crystal; symmetry; system; experiment; method; remark; result
NaLiMn2O4; P2/m; -; -; DFT (PBE); doubtful; directionally averaged hole effective mass (harmonic mean) 2.224 m₀
Sr₃MgPtO₆; R3̄c; ε = -2.4% along [11̄00], all other strain components zero; -; DFT (PBE); doubtful; directionally averaged hole effective mass (harmonic mean) 1.792 m₀
Ga5AlN6; Cm; -3.6% uniaxial strain along [010]; -; DFT (PBE); -; "directionally averaged hole effective mass (harmonic mean) 0.472 m₀; E_strain 14.27 meV per atom; uniaxial tensile stress (negative in compression) -11.00 GPa"
ruthenium tetroxide (RuO₄); C2/c; [001] axis strained uniaxially by +0.8%; -; r2SCAN+D3(BJ); doubtful; directionally averaged hole effective mass (harmonic mean) 4.492 m₀
BiSbSe₂Te; R3m; -; -; LAK; -; directionally averaged hole effective mass (harmonic mean) 0.126 m₀
zirconium tetrachloride (ZrCl₄); P2/c; under an applied pressure of 8 GPa; -; r2SCAN+D3(BJ); doubtful; directionally averaged hole effective mass (harmonic mean) 1.161 m₀
InAlN2; Pmn21; -1.5% biaxial strain in the (001) plane; -; DFT (PBE); -; "directionally averaged hole effective mass (harmonic mean) 0.423 m₀; E_strain 6.353 meV per atom; mean in-plane stress σ∥ (positive = tensile) -5.223 GPa"
sodium niobate (NaNbO₃); R3m; -; -; DFT (r2SCAN); doubtful; directionally averaged hole effective mass (harmonic mean) 1.634 m₀
Cs2PtI6; Fm-3m; -; -; DFT (PBEsol); doubtful; directionally averaged hole effective mass (harmonic mean) 0.758 m₀
HfGeTi₂O₈; Pmm2; strained +1.5% in shear between [010] and [001]; -; PBE+D3(BJ); -; "directionally averaged hole effective mass (harmonic mean) 2.337 m₀; E_strain 0.173 meV per atom; shear stress component 0.296 GPa"
nordenskiöldine (CaB₂SnO₆); -; under an applied pressure of 12 GPa; -; rSCAN; -; directionally averaged hole effective mass (harmonic mean) 2.370 m₀
Sc2TaNbO8; P2; -; -; optB88-vdW; doubtful; directionally averaged hole effective mass (harmonic mean) 2.495 m₀
antimony sulfobromide (SbSBr); Pnma; same cell size and shape as SbSI; -; rev-vdW-DF2; doubtful; directionally averaged hole effective mass (harmonic mean) 1.020 m₀
tetragonal zirconia; -; strained +4.5% in shear between [001] and [100]; -; DFT (r2SCAN); doubtful; directionally averaged hole effective mass (harmonic mean) 1.614 m₀
Ba₃SnNb₂O₉; P3̄m1; strained +2.25% in shear between [112̄0] and [11̄00]; -; DFT (PBEsol); -; "directionally averaged hole effective mass (harmonic mean) 0.496 m₀; E_strain 1.450 meV per atom; shear stress component 1.344 GPa"
PbHfTa₂Se₈; Cm; -; -; DFT (PBE); doubtful; directionally averaged hole effective mass (harmonic mean) 1.792 m₀
PbGeTi2O6; P4/mmm; at 5 GPa; -; DFT (LDA); -; directionally averaged hole effective mass (harmonic mean) 0.399 m₀
Sc₄InN₅; R3̄m; -; -; DFT (r2SCAN); -; directionally averaged hole effective mass (harmonic mean) 0.400 m₀
In3GaSe3S; -; sheet, +0.75% biaxial strain in its plane; -; DFT (r2SCAN); doubtful; directionally averaged hole effective mass (harmonic mean) 4.018 m₀
wurtzite zinc selenide; P6₃mc; under biaxial strain of +1.5% in the (0001) plane; unstrained ZnSe (F-43m): hole mass 0.6 m_e (density-of-states); DFT (PBEsol); -; "directionally averaged hole effective mass (harmonic mean) 0.235 m₀; E_strain 3.746 meV per atom; mean in-plane stress σ∥ (positive = tensile) 1.889 GPa"
MgMnF₄; Cmmm; -; -; LDA (VWN); doubtful; directionally averaged hole effective mass (harmonic mean) 3.728 m₀
KNbO3; P4mm; -0.75% uniaxial strain along [110]; -; r2SCAN+D3(BJ)-ATM; doubtful; directionally averaged hole effective mass (harmonic mean) 1.484 m₀
SnGeSi₂O₈; Cmm2; -3% (001) biaxial strain, out-of-plane dimension fixed; -; DFT (PBEsol); -; "directionally averaged hole effective mass (harmonic mean) 1.300 m₀; E_strain 30.34 meV per atom; mean in-plane stress σ∥ (positive = tensile) -18.73 GPa"
Ti2N2Se; Cmc21; -; -; DFT (PBEsol); doubtful; directionally averaged hole effective mass (harmonic mean) 0.871 m₀